Crystal & Symmetry & Method & Computed absorption onset energy minus bandgap [eV] & Direct absorption onset at α = 10 μm⁻¹ [eV] & α at 589 nm (direct transitions only) [per μm] & Ideal solar cell efficiency for a 0.5 μm thick absorber with direct absorption only [%] \\
\hline
RbNiThS$_{3}$ & Cmcm, #63 & r2SCAN+rVV10 shifted to the HSE06 gap & 0.10 & 3.64 & 0.00 & 12.4 \\
KCuUS4 & P-1 & r2SCAN shifted to the HSE06 gap & 0.07 & 1.74 & 20 & 29.8 \\